DFT results

[SevenNet-l3i5 (machine-learned potential)] SnSi4C5 [P3m1], Ge substituting for Sn, 1 in 4: ΔE_sub = -1.70 eV
[AM05] hexagonal SrPtAs [P63/mmc], Ga at the As position (GaAs), 1 in 8 (remark: doubtful: it includes the strain energy of another functional's geometry): ΔE_sub = 0.86 eV